Relaxed structures from a DFT study of the asymmetric 27.8° grain boundary (2 -8 7)/(-10 4 1) (Σ13) in L12 Al3Li

They can include metastable forms and reference structures, such as a clean host or a free molecule. Learned potentials proposed many of the starting structures, and made any amorphous part.

A form of the boundary (261 Al and 87 Li atoms), relaxed in r2SCAN:
348
Lattice="12.0028 0 0.0075 4.0009 14.4256 0.0009 0.9075 -3.5266 32.759" pbc="T T T"
Al 0 0 0
Li 2 7.213 0
Al 2.67 0.928 0.184
Al 4.668 8.143 0.175
Al 5.342 1.849 0.382
Li 7.334 9.075 0.377
Al 8.004 2.773 0.558
Al 10.002 9.995 0.554
Al 10.674 3.692 0.748
Li 12.665 10.915 0.734
Al 1.335 4.619 0.921
Al 15.333 11.839 0.926
Al 4 5.547 1.116
Li 6.003 12.759 1.106
Al 6.674 6.482 1.262
Al 8.674 13.685 1.288
Li 7.335 0.182 1.48
Al 9.34 7.394 1.48
Al 10.002 1.109 1.666
Al 12.011 8.319 1.652
Li 0.671 2.033 1.831
Al 2.675 9.256 1.832
Al 5.35 10.179 2.042
Al 3.338 2.964 2.051
Li 6.004 3.887 2.206
Al 8.008 11.098 2.225
Al 8.681 4.804 2.394
Al 10.677 12.018 2.402
Li 11.339 5.718 2.617
Al 13.321 12.946 2.604
Al 2.017 6.648 2.752
Al 16 13.87 2.758
Li 4.695 7.609 2.934
Al 2.668 0.383 2.966
Al 7.364 8.503 3.136
Al 5.329 1.291 3.166
Al 7.996 2.223 3.331
Li 10.022 9.433 3.303
Al 10.676 3.125 3.534
Al 12.678 10.344 3.529
Al 1.343 4.042 3.701
Li 3.344 11.271 3.668
Al 4.035 5.015 3.901
Al 6.021 12.215 3.894
Al 6.683 5.922 4.009
Li 8.691 13.142 4.01
Al 7.323 -0.351 4.269
Al 9.334 6.84 4.287
Li 9.989 0.586 4.431
Al 11.98 7.767 4.424
Al 12.647 1.462 4.602
Al 14.673 8.688 4.577
Li 3.357 2.444 4.855
Al 5.388 9.65 4.87
Al 5.969 3.314 4.975
Al 8.008 10.529 4.958
Li 8.711 4.213 5.157
Al 10.706 11.454 5.2
Al 13.312 12.377 5.347
Al 11.296 5.133 5.412
Li 13.951 6.026 5.429
Al 15.939 13.258 5.493
Al 2.693 -0.136 5.685
Al 4.752 7.093 5.678
Li 7.327 7.985 6.009
Al 5.284 0.805 6.064
Al 7.965 1.718 6.112
Al 9.994 8.913 6.097
Al 1.341 3.437 6.411
Al 3.379 10.651 6.395
Al 10.698 2.634 6.532
Al 6.702 5.252 6.641
Li 12.696 9.848 6.585
Al 8.674 12.519 6.654
Li 5.953 11.923 6.837
Li 11.185 13.579 7.019
Al 9.913 -0.033 7.089
Li 3.884 4.905 7.103
Al 9.196 6.33 7.071
Al 12.004 7.144 7.052
Li 12.592 0.716 7.25
Al 2.667 7.87 7.186
Al 5.566 9.399 7.737
Al 3.632 2.271 7.763
Al 8.548 3.755 7.992
Al 10.532 11.019 8.042
Al 13.385 5.328 8.335
Al 15.368 12.548 8.282
Li 3.594 -0.389 8.447
Al 5.666 6.8 8.461
Al 10.395 8.329 8.706
Al 8.281 1.12 8.764
Al 5.812 3.936 8.903
Al 7.78 11.159 8.862
Li 13.113 2.571 8.983
Al 15.102 9.768 8.951
Li 10.626 5.405 9.119
Al 12.585 12.658 9.111
Al 5.688 1.184 9.382
Li 7.734 8.397 9.384
Al 1.158 -0.355 9.611
Al 3.194 6.908 9.579
Al 10.435 2.66 9.661
Al 12.465 9.916 9.733
Al 3.214 4.146 9.928
Al 7.84 5.655 9.957
Li 5.176 11.326 9.956
Al 9.806 12.897 9.981
Li 10.449 -0.051 10.224
Al 12.471 7.159 10.221
Al 3.116 1.394 10.453
Al 5.122 8.611 10.499
Al 9.739 10.132 10.628
Li 7.756 2.907 10.657
Al 14.455 11.606 10.843
Al 12.472 4.362 10.855
Li 5.189 5.783 11.045
Al 7.179 12.979 11.002
Al 7.746 0.056 11.19
Al 9.791 7.296 11.166
Al 12.418 1.563 11.416
Li 14.439 8.791 11.459
Al 5.146 3.028 11.552
Al 7.138 10.24 11.552
Al 9.791 4.523 11.712
Li 11.781 11.757 11.758
Al 0.458 -1.215 12.031
Al 2.451 5.974 12.001
Li 5.117 0.271 12.106
Al 7.142 7.469 12.085
Al 9.767 1.758 12.289
Al 11.776 8.971 12.297
Li 2.458 3.208 12.498
Al 4.455 10.444 12.535
Al 7.151 4.72 12.654
Al 9.133 11.935 12.665
Li 11.787 6.199 12.85
Al 9.787 -1 12.874
Al 2.463 0.453 13.066
Al 4.466 7.654 13.062
Al 7.121 1.933 13.226
Li 9.127 9.141 13.221
Al 11.778 3.414 13.419
Al 13.79 10.642 13.424
Al 4.466 4.877 13.611
Li 6.484 12.098 13.607
Al 7.121 -0.836 13.795
Al 9.139 6.364 13.782
Li 11.789 0.655 14.005
Al 13.784 7.85 13.978
Al 6.468 9.316 14.143
Al 4.464 2.116 14.158
Li 9.129 3.598 14.338
Al 11.126 10.807 14.34
Al 13.795 5.069 14.546
Al 15.793 12.29 14.553
Al 4.466 -0.65 14.719
Li 6.472 6.553 14.708
Al 9.126 0.835 14.899
Al 11.123 8.034 14.904
Al 1.797 2.302 15.09
Li 3.788 9.507 15.09
Al 6.47 3.784 15.257
Al 8.467 10.99 15.26
Al 11.125 5.265 15.461
Li 13.126 12.487 15.459
Al 1.806 -0.469 15.641
Al 3.798 6.74 15.647
Li 6.471 1.015 15.824
Al 8.463 8.216 15.82
Al 11.131 2.495 16.015
Al 13.12 9.704 16.006
Li 3.805 3.963 16.196
Al 5.8 11.173 16.183
Al 8.466 5.448 16.379
Al 10.466 12.66 16.38
Al 11.131 -0.278 16.575
Li 13.127 6.932 16.562
Al 5.801 8.401 16.743
Al 3.811 1.191 16.752
Al 8.468 2.679 16.938
Li 10.46 9.881 16.934
Al 13.134 4.155 17.111
Al 15.126 11.364 17.117
Li 3.806 -1.591 17.299
Al 5.807 5.631 17.297
Al 8.465 -0.095 17.498
Al 10.462 7.112 17.501
Li 13.144 1.388 17.668
Al 15.135 8.594 17.668
Al 5.809 2.862 17.854
Al 7.805 10.061 17.859
Al 12.465 11.545 18.039
Li 10.46 4.343 18.05
Al 1.138 -1.395 18.205
Al 3.137 5.826 18.212
Al 5.806 0.088 18.418
Li 7.803 7.297 18.42
Al 10.464 1.579 18.615
Al 12.468 8.779 18.6
Al 3.148 3.045 18.78
Li 5.142 10.241 18.753
Al 7.793 4.532 18.976
Al 9.811 11.732 18.963
Al 12.466 6.018 19.147
Li 10.447 -1.203 19.151
Al 3.142 0.254 19.334
Al 5.153 7.482 19.339
Li 7.805 1.755 19.537
Al 9.811 8.963 19.532
Al 12.466 3.241 19.696
Al 14.468 10.442 19.692
Li 5.145 4.696 19.908
Al 7.144 11.895 19.884
Al 7.799 -1.04 20.093
Al 9.78 6.176 20.104
Al 12.476 0.451 20.223
Li 14.473 7.687 20.26
Al 5.156 1.924 20.461
Al 7.165 9.137 20.469
Al 9.79 3.426 20.673
Li 11.815 10.624 20.652
Al 16.474 12.11 20.727
Al 14.481 4.922 20.757
Li 5.151 -0.862 21
Al 7.14 6.372 21.046
Al 9.794 0.655 21.206
Al 11.785 7.867 21.206
Li 2.493 2.105 21.299
Al 4.513 9.333 21.342
Al 7.141 3.599 21.592
Al 9.185 10.839 21.568
Li 11.743 5.113 21.713
Al 9.752 -2.084 21.756
Al 2.476 -0.71 21.915
Al 4.46 6.533 21.903
Al 7.192 0.764 22.13
Li 9.176 7.988 22.101
Al 11.809 2.284 22.259
Al 13.816 9.501 22.305
Al 4.46 3.736 22.537
Li 6.483 10.946 22.534
Al 7.125 -2.001 22.777
Li 11.756 -0.431 22.802
Al 9.092 5.24 22.801
Al 13.718 6.749 22.83
Al 4.466 0.98 23.025
Al 6.497 8.235 23.097
Al 15.774 11.25 23.147
Al 13.738 3.987 23.179
Li 9.197 2.498 23.374
Al 11.243 9.712 23.376
Al 4.346 -1.762 23.647
Li 6.306 5.491 23.639
Al 1.83 1.127 23.807
Li 3.819 8.324 23.775
Al 9.152 -0.264 23.896
Al 11.12 6.96 23.855
Al 8.651 9.775 23.994
Al 6.536 2.567 24.052
Al 11.266 4.095 24.297
Li 13.338 11.284 24.311
Al 3.547 5.567 24.423
Al 1.564 -1.652 24.476
Al 6.4 -0.123 24.716
Al 8.384 7.14 24.766
Al 11.366 1.496 25.021
Al 13.3 8.624 24.995
Li 4.34 10.179 25.508
Al 14.264 3.026 25.572
Li 5.747 -2.684 25.739
Al 4.927 3.751 25.706
Al 7.736 4.565 25.687
Li 13.048 5.99 25.655
Al 7.019 10.928 25.669
Li 10.979 -1.028 25.921
Al 8.257 -1.624 26.104
Al 10.23 5.643 26.117
Li 4.236 1.048 26.173
Al 6.234 8.261 26.226
Al 3.588 7.459 26.34
Al 13.552 0.244 26.363
Al 8.966 9.178 26.646
Al 6.937 1.982 26.661
Li 9.605 2.911 26.749
Al 11.648 10.09 26.694
Al 12.18 3.802 27.08
Al 14.239 11.031 27.073
Al 0.993 -2.363 27.265
Li 2.981 4.869 27.329
Al 5.635 5.762 27.346
Al 3.619 -1.482 27.411
Al 6.226 -0.559 27.558
Li 8.221 6.682 27.601
Al 8.924 0.367 27.8
Al 10.962 7.581 27.783
Al 11.543 1.246 27.888
Li 13.575 8.451 27.903
Al 2.259 2.208 28.181
Al 4.284 9.434 28.156
Al 4.952 3.128 28.334
Li 6.943 10.309 28.327
Al 7.597 4.056 28.471
Al 9.608 11.246 28.489
Li 8.241 -2.247 28.748
Al 10.248 4.973 28.749
Al 10.91 -1.32 28.864
Al 12.897 5.88 28.857
Al 3.586 6.853 29.05
Li 1.585 -0.375 29.082
Al 4.254 0.551 29.229
Al 6.255 7.77 29.224
Al 8.935 8.672 29.427
Li 6.91 1.463 29.455
Al 9.567 2.393 29.622
Al 11.603 9.605 29.592
Li 12.237 3.287 29.824
Al 14.264 10.512 29.792
Al 0.932 -2.974 30
Al 2.912 4.247 29.998
Li 5.592 5.178 30.141
Al 3.611 -2.051 30.154
Al 6.255 -1.123 30.356
Al 8.251 6.091 30.364
Al 8.924 -0.202 30.533
Li 10.927 7.008 30.552
Al 11.582 0.716 30.716
Al 13.594 7.932 30.707
Al 2.254 1.64 30.918
Li 4.258 8.862 30.919
Al 4.921 2.576 31.106
Al 6.93 9.786 31.092
Al 7.591 3.502 31.278
Li 9.597 10.713 31.278
Al 8.257 -2.789 31.47
Al 10.257 4.414 31.496
Al 12.932 5.348 31.642
Li 10.928 -1.863 31.652
Al 1.598 -0.944 31.832
Al 3.594 6.276 31.829
Li 4.267 -0.02 32.024
Al 6.258 7.203 32.01
Al 6.929 0.9 32.204
Al 8.928 8.122 32.2
Li 9.598 1.82 32.381
Al 11.59 9.046 32.376
Al 12.264 2.752 32.583
Al 14.262 9.968 32.574

A form of the boundary (258 Al and 86 Li atoms), relaxed in r2SCAN:
344
Lattice="12.0028 0 0.0036 4.0009 14.4256 0.0047 2.9819 6.6174 32.4677" pbc="T T T"
Al 0 0 0
Al 2 7.213 0
Al 2.668 0.926 0.17
Li 4.662 8.131 0.177
Al 5.339 1.85 0.371
Al 7.334 9.061 0.36
Al 8.007 2.775 0.568
Li 10.001 9.989 0.552
Al 12.674 10.916 0.742
Al 10.678 3.705 0.752
Al 1.342 4.626 0.941
Li 3.334 11.836 0.927
Al 4.001 5.551 1.096
Al 6 12.756 1.09
Al 6.672 6.472 1.303
Li 8.674 13.682 1.295
Al 9.343 7.404 1.465
Al 11.345 14.61 1.475
Li 10.009 1.11 1.675
Al 12.009 8.331 1.665
Al 0.667 2.041 1.846
Al 2.673 9.246 1.852
Li 3.335 2.976 2.01
Al 5.342 10.17 2.002
Al 6.007 3.888 2.219
Al 8.018 11.094 2.228
Li 8.679 4.813 2.394
Al 10.67 12.018 2.413
Al 11.354 5.734 2.584
Al 13.337 12.944 2.598
Li 2.017 6.66 2.801
Al 3.983 13.862 2.793
Al 4.687 7.579 2.929
Al 6.666 14.788 2.914
Al 5.325 1.305 3.142
Li 7.372 8.527 3.118
Al 8.001 2.216 3.339
Al 10.023 9.429 3.34
Al 10.669 3.153 3.528
Li 12.683 10.361 3.496
Al 1.353 4.089 3.732
Al 3.332 11.26 3.726
Li 6.004 12.156 3.823
Al 4.012 4.983 3.888
Al 6.701 5.939 4.071
Al 8.684 13.141 4.089
Al 9.37 6.843 4.211
Li 11.349 14.069 4.226
Al 12.007 7.773 4.436
Al 13.978 14.987 4.465
Li 0.625 1.522 4.595
Al 3.305 2.394 4.737
Al 2.668 8.689 4.653
Al 5.343 9.596 4.726
Li 6.034 3.376 5.008
Al 8.044 10.561 5.081
Al 8.654 4.251 5.155
Al 10.653 11.448 5.152
Li 11.343 5.124 5.359
Al 13.335 12.363 5.403
Al 3.96 13.289 5.548
Al 2.017 6.107 5.649
Li 4.619 6.978 5.647
Al 6.542 14.133 5.595
Al 7.425 7.972 5.852
Al 9.382 15.22 5.883
Al 7.944 1.733 6.197
Al 12.683 9.784 6.246
Al 10.56 2.599 6.352
Li 9.993 8.938 6.363
Al 4.024 4.214 6.636
Al 5.983 11.547 6.557
Li 3.314 10.852 6.815
Al 9.284 6.195 6.897
Al 11.264 13.432 6.885
Li 1.301 3.616 7.008
Al 11.891 7.109 7.146
Li 8.48 12.85 7.079
Li 6.46 5.667 7.159
Li 13.791 14.421 7.211
Al 4.542 15.316 7.224
Al 3.262 1.523 7.347
Al 5.436 8.91 7.348
Al 2.729 8.219 7.397
Al 6.145 3.027 7.927
Al 8.028 10.287 7.991
Al 12.93 11.773 8.222
Al 10.965 4.646 8.32
Al 3.569 6.024 8.524
Al 5.792 13.39 8.483
Li 7.946 7.646 8.658
Al 9.992 14.827 8.69
Al 12.68 9.104 8.877
Al 10.898 1.974 8.972
Al 8.213 4.79 9.109
Al 10.232 11.946 9.055
Al 3.492 3.344 9.207
Li 5.47 10.696 9.181
Li 15.026 13.438 9.324
Al 12.904 6.276 9.446
Li 8.176 1.98 9.552
Al 5.441 7.712 9.706
Al 10.06 9.208 9.653
Al 7.541 14.969 9.813
Al 12.867 3.523 10.026
Al 14.789 10.74 9.965
Li 5.553 4.964 10.123
Al 7.606 12.203 10.094
Al 12.189 13.657 10.183
Al 10.142 6.499 10.268
Li 2.785 7.982 10.461
Al 4.877 15.185 10.465
Al 5.533 2.227 10.684
Al 7.455 9.434 10.689
Al 10.12 3.717 10.886
Li 12.108 10.903 10.855
Al 2.831 5.197 11.103
Al 4.847 12.423 11.074
Al 7.502 6.618 11.203
Li 9.559 13.812 11.252
Al 12.117 8.111 11.411
Al 14.154 15.315 11.371
Al 4.792 9.605 11.621
Li 2.822 2.4 11.71
Al 7.516 3.863 11.773
Al 9.5 11.053 11.753
Li 12.144 5.354 12.012
Al 14.15 12.568 11.959
Al 4.819 6.831 12.208
Al 6.835 14.014 12.236
Li 9.465 8.307 12.348
Al 11.52 15.506 12.295
Al 12.146 2.568 12.539
Al 14.133 9.799 12.519
Al 4.839 4.051 12.736
Li 6.826 11.258 12.72
Al 9.491 5.548 12.884
Al 11.514 12.745 12.871
Al 14.155 7.037 13.094
Li 16.158 14.235 13.088
Al 6.816 8.488 13.286
Al 8.851 15.695 13.277
Al 11.487 9.969 13.443
Li 9.488 2.752 13.452
Al 4.15 11.454 13.637
Al 2.156 4.243 13.67
Li 6.845 5.712 13.823
Al 8.835 12.914 13.83
Al 11.486 7.202 14.014
Al 13.503 14.404 14.001
Li 4.154 8.688 14.206
Al 6.159 15.882 14.215
Al 6.833 2.933 14.371
Al 8.829 10.154 14.372
Al 11.486 4.423 14.572
Li 13.498 11.638 14.559
Al 4.157 5.904 14.762
Al 6.166 13.101 14.771
Li 10.844 14.589 14.919
Al 8.822 7.382 14.952
Al 13.494 8.871 15.118
Al 15.495 16.071 15.128
Li 4.166 3.119 15.311
Al 6.162 10.333 15.314
Al 8.826 4.609 15.496
Al 10.835 11.82 15.477
Li 13.49 6.094 15.679
Al 15.504 13.3 15.679
Al 6.158 7.568 15.874
Al 8.175 14.771 15.869
Li 10.824 9.053 16.042
Al 12.834 16.264 16.046
Al 1.496 3.313 16.233
Al 3.496 10.525 16.233
Al 6.162 4.787 16.419
Li 8.171 11.997 16.423
Al 10.82 6.28 16.597
Al 12.838 13.483 16.591
Al 3.491 7.751 16.787
Li 5.505 14.957 16.786
Al 8.16 9.231 16.988
Al 10.169 16.442 16.969
Li 10.828 3.506 17.149
Al 12.833 10.718 17.151
Al 3.501 4.979 17.337
Al 5.502 12.18 17.347
Li 8.151 6.462 17.546
Al 10.173 13.669 17.513
Al 12.83 7.95 17.694
Al 14.838 15.147 17.703
Li 5.497 9.413 17.906
Al 7.509 16.628 17.893
Al 8.161 3.692 18.089
Al 10.166 10.897 18.093
Al 12.837 5.169 18.25
Li 14.841 12.363 18.259
Al 5.492 6.647 18.464
Al 7.51 13.849 18.451
Al 10.16 8.137 18.635
Li 12.151 15.339 18.642
Al 14.845 9.597 18.828
Al 16.839 16.808 18.795
Li 5.507 3.873 19.008
Al 7.509 11.082 19.022
Al 10.144 5.356 19.188
Al 12.179 12.563 19.179
Li 2.838 6.816 19.378
Al 4.84 14.014 19.371
Al 7.481 8.306 19.595
Al 9.504 15.503 19.581
Li 12.169 9.793 19.745
Al 14.156 17 19.729
Al 4.862 11.252 19.946
Al 6.849 18.483 19.927
Li 9.53 12.743 20.117
Al 7.476 5.545 20.17
Al 12.161 7.037 20.229
Al 14.177 14.22 20.257
Al 4.846 8.483 20.506
Li 6.851 15.697 20.453
Al 9.496 9.998 20.712
Al 11.479 17.188 20.692
Al 14.203 11.446 20.844
Li 16.173 18.651 20.755
Al 4.842 5.736 21.094
Al 6.878 12.94 21.055
Li 9.436 7.239 21.214
Al 11.494 14.433 21.262
Al 14.149 8.628 21.391
Al 16.164 15.854 21.362
Li 6.887 10.148 21.61
Al 8.875 17.333 21.58
Al 11.541 11.617 21.776
Al 13.462 18.824 21.781
Al 14.118 5.866 22
Li 16.21 13.069 22.004
Al 8.854 14.552 22.197
Al 6.807 7.394 22.282
Li 13.442 16.087 22.342
Al 11.389 8.848 22.371
Al 6.129 17.528 22.439
Al 4.206 10.311 22.5
Al 11.454 6.082 22.652
Al 8.935 11.843 22.812
Al 13.554 13.339 22.759
Li 10.819 19.071 22.913
Al 6.091 14.775 23.019
Li 3.969 7.613 23.141
Li 13.525 10.355 23.284
Al 15.504 17.707 23.258
Al 8.763 9.105 23.41
Al 10.782 16.26 23.356
Al 8.097 19.077 23.493
Al 6.315 11.947 23.588
Al 9.003 6.224 23.776
Li 11.049 13.404 23.807
Al 15.426 15.027 23.941
Al 13.204 7.661 23.982
Al 8.03 16.405 24.145
Al 6.066 9.278 24.243
Al 10.967 10.764 24.474
Al 12.851 18.024 24.538
Al 13.559 12.141 25.117
Al 16.266 12.832 25.069
Al 15.733 19.528 25.119
Al 14.453 5.735 25.241
Li 5.204 6.63 25.254
Al 7.104 13.942 25.32
Li 12.536 15.384 25.306
Li 10.515 8.201 25.386
Li 17.695 17.435 25.457
Al 7.732 7.619 25.581
Al 9.712 14.855 25.569
Li 15.681 10.199 25.65
Al 14.971 16.837 25.829
Al 13.012 9.504 25.908
Li 9.002 12.113 26.102
Al 8.435 18.452 26.114
Al 6.313 11.267 26.219
Al 11.052 19.318 26.268
Al 9.613 5.831 26.582
Al 11.57 13.079 26.614
Li 14.376 14.073 26.818
Al 16.978 14.944 26.816
Al 12.453 6.918 26.87
Al 15.035 7.762 26.917
Al 5.66 8.688 27.062
Li 7.652 15.927 27.106
Al 8.342 9.603 27.313
Al 10.341 16.8 27.311
Al 10.951 10.49 27.385
Li 12.961 17.675 27.457
Al 13.652 11.455 27.739
Al 15.69 18.657 27.728
Al 16.328 12.362 27.812
Li 18.37 19.529 27.87
Al 5.018 6.064 28
Al 6.989 13.278 28.03
Li 7.646 6.982 28.239
Al 9.625 14.208 28.254
Al 10.312 7.91 28.376
Al 12.295 15.112 28.394
Li 12.991 8.895 28.642
Al 14.983 16.068 28.577
Al 15.663 9.791 28.739
Al 17.643 16.962 28.733
Al 8.327 17.898 28.937
Li 6.312 10.69 28.969
Al 8.972 11.622 29.125
Al 10.995 18.835 29.126
Li 11.623 12.524 29.347
Al 13.67 19.746 29.323
Al 14.308 13.472 29.536
Al 12.329 6.263 29.551
Al 15.012 7.189 29.672
Li 16.978 14.391 29.664
Al 5.659 8.107 29.867
Al 7.641 15.317 29.881
Al 8.325 9.033 30.053
Li 10.316 16.238 30.072
Al 10.977 9.957 30.237
Al 12.988 17.163 30.247
Al 13.654 10.881 30.463
Li 15.66 18.075 30.456
Al 16.323 11.805 30.614
Al 18.328 19.01 30.619
Al 6.986 12.72 30.8
Li 8.986 19.941 30.79
Al 7.651 6.441 30.991
Al 9.652 13.647 31
Li 10.321 7.369 31.17
Al 12.324 14.578 31.162
Al 12.996 8.295 31.375
Al 14.994 15.5 31.369
Li 15.661 9.215 31.538
Al 17.654 16.425 31.525
Al 6.322 10.135 31.723
Al 8.318 17.346 31.713
Li 8.995 11.062 31.913
Al 10.988 18.276 31.897
Al 11.661 11.99 32.105
Al 13.656 19.201 32.094
Li 14.333 12.92 32.288
Al 16.327 20.125 32.295
